Simulation summary

monoclinic HfO2, titanium in an interstitial position, charge +3, spin 1/2, about C1 symmetry, nucleus: Hf with 7 O at 1.99 to 2.34 Å and 1 Ti at 2.57 Å, 2.57 Å from the atom with the most spin | DD-PBE0 on HSE06 geometries (remark: hardly checked against measurements for such a metal; the isotropic part lacks core polarization) | isotropic component of the ¹⁷⁷Hf hyperfine tensor: 3.24 MHz | axial hyperfine constant b of hafnium-177 with A∥ = a + 2b: 5.04 MHz